DFT results

At the PBE0-D3(BJ)//ωB97X-D3(BJ) level, the gas-phase addition MoO2Cl2 + HCHO → Mo(HCOO)(OH)Cl2 (remark: not checked against measurements) shows a transition-state enthalpy at 298 K (relative to the separated reactants, triplet path, step 1 of 2) of 232.0 kJ/mol.
At the HSE06 on r2SCAN+rVV10 geometries level, orthorhombic Pca2₁ ZrO2 ((001) film, ε_biax = -3%, homogeneous ferroelectric switching, layer-swapping path (polar to spacer, spacer to polar)) shows a calculated band gap (at the transition state) of 5.8 eV.